DFT results

r2SCAN meta-GGA predicts that monoclinic rubidium lithium tungsten oxide (RbLiWO₄) (space group Cc, #9) has a nearest neighbours (W–O) of 1.78 Å, a nearest neighbours (Li–O) of 1.90 Å and a nearest neighbours (Rb–O) of 2.91 Å.

r2SCAN meta-GGA gives CsMgScF6 (space group Imma) a nearest neighbours (Mg–F) of 1.94 Å, a nearest neighbours (Sc–F) of 1.99 Å and a nearest neighbours (Cs–F) of 3.07 Å.

r2SCAN meta-GGA gives cubic intermetallic Nb₆FePt (space group Pm-3, #200) a nearest neighbours (Nb–Nb) of 2.54 Å, a nearest neighbours (Nb–Fe) of 2.87 Å and a nearest neighbours (Nb–Pt) of 2.88 Å.

r2SCAN+U predicts that CsCdPuCl6 (space group Imma) has a nearest neighbours (Cd–Cl) of 2.51 Å, a nearest neighbours (Pu–Cl) of 2.72 Å and a nearest neighbours (Cs–Cl) of 3.41 Å.

r2SCAN meta-GGA gives triclinic intermetallic Ni₃Rh₇ (space group P-1, #2) a nearest neighbours (Ni–Rh) of 2.57 Å and a nearest neighbours (Rh–Rh) of 2.59 Å.

r2SCAN+rVV10 gives monoclinic strontium lead magnesium chloride (SrPb₂MgCl₈) (space group P2/m, #10) a nearest neighbours (Mg–Cl) of 2.53 Å, a nearest neighbours (Sr–Cl) of 2.85 Å and a nearest neighbours (Pb–Cl) of 2.87 Å.

r2SCAN+rVV10 gives tetragonal Na₂RbS₄Sb (space group I-42m, #121) a nearest neighbours (Sb–S) of 2.34 Å, a nearest neighbours (Na–S) of 2.76 Å and a nearest neighbours (Rb–S) of 3.44 Å.

r2SCAN meta-GGA gives cubic cesium copper telluride (Cs₃Cu₂₀Te₁₃) (space group Fm-3, #202) a nearest neighbours (Cu–Cu) of 2.59 Å, a nearest neighbours (Cu–Te) of 2.60 Å, a nearest neighbours (Cs–Cu) of 3.74 Å and a nearest neighbours (Cs–Te) of 4.06 Å.

r2SCAN meta-GGA gives tetragonal intermetallic BaZn₃Ga₄ (space group P4/mmm, #123) a nearest neighbours (Zn–Zn) of 2.58 Å, a nearest neighbours (Zn–Ga) of 2.62 Å and a nearest neighbours (Ba–Zn) of 3.40 Å.

r2SCAN meta-GGA predicts that tetragonal intermetallic YPdCuGa₂ (space group I-4m2, #119) has a nearest neighbours (Cu–Ga) of 2.46 Å, a nearest neighbours (Pd–Ga) of 2.46 Å and a nearest neighbours (Y–Ga) of 3.19 Å.

r2SCAN meta-GGA gives Sc4Ni2RuGa (space group R-3m) a nearest neighbours (Sc–Ru) of 2.70 Å, a nearest neighbours (Sc–Ni) of 2.72 Å and a nearest neighbours (Sc–Ga) of 2.81 Å.

r2SCAN meta-GGA gives monoclinic FO₁₀Rb₂ScSi₄ (space group P2₁/m, #11) a nearest neighbours (Si–O) of 1.58 Å, a nearest neighbours (Sc–O) of 2.07 Å, a nearest neighbours (Sc–F) of 2.09 Å and a nearest neighbours (Rb–O) of 2.88 Å.

r2SCAN meta-GGA predicts that cubic barium thorium technetium oxide (Ba₂ThTcO₆) (space group Fm-3m, #225) has a nearest neighbours (Tc–O) of 2.02 Å, a nearest neighbours (Th–O) of 2.28 Å and a nearest neighbours (Ba–O) of 3.04 Å.

r2SCAN meta-GGA predicts that monoclinic zirconium titanium oxide (Zr₅Ti₇O₂₄) (space group Pc, #7) has a nearest neighbours (Ti–O) of 1.83 Å and a nearest neighbours (Zr–O) of 1.99 Å.

r2SCAN meta-GGA gives tetragonal intermetallic Fe₂RhAu (space group I4/mmm, #139) a nearest neighbours (Fe–Au) of 2.69 Å and a nearest neighbours (Fe–Rh) of 2.69 Å.

r2SCAN meta-GGA predicts that monoclinic nickel aluminum silicide (Ni₆Al₃Si) (space group P2₁/m, #11) has a nearest neighbours (Ni–Si) of 2.25 Å, a nearest neighbours (Ni–Al) of 2.38 Å and a nearest neighbours (Ni–Ni) of 2.43 Å.

r2SCAN meta-GGA predicts that rhombohedral cesium osmium fluoride (CsOsF₆) (space group R-3, #148) has a nearest neighbours (Os–F) of 1.89 Å and a nearest neighbours (Cs–F) of 3.11 Å.

r2SCAN meta-GGA predicts that orthorhombic intermetallic La₂Ir (space group Cmc2₁, #36) has a nearest neighbours (La–Ir) of 2.80 Å.

r2SCAN meta-GGA gives TaZn2In (space group P4/mmm) a nearest neighbours (Ta–Zn) of 2.85 Å and a nearest neighbours (Zn–In) of 2.85 Å.

r2SCAN meta-GGA predicts that triclinic intermetallic Ag₄Au₇Ga (space group P-1, #2) has a nearest neighbours (Au–Ga) of 2.55 Å, a nearest neighbours (Au–Au) of 2.80 Å and a nearest neighbours (Ag–Au) of 2.81 Å.

r2SCAN meta-GGA predicts that orthorhombic copper titanium sulfide (Cu₂TiS₃) (space group Cmc2₁, #36) has a nearest neighbours (Ti–S) of 2.25 Å and a nearest neighbours (Cu–S) of 2.27 Å.

r2SCAN meta-GGA predicts that La4RuSn2 (space group C2/m) has a nearest neighbours (La–Ru) of 2.72 Å and a nearest neighbours (Sn–Sn) of 3.09 Å.

r2SCAN meta-GGA gives monoclinic intermetallic SrMg₃Ga (space group P2₁/m, #11) a nearest neighbours (Mg–Ga) of 2.79 Å and a nearest neighbours (Sr–Ga) of 3.29 Å.

r2SCAN meta-GGA predicts that YFe4Si6 (space group I-42m) has a nearest neighbours (Fe–Si) of 2.19 Å and a nearest neighbours (Y–Fe) of 2.98 Å.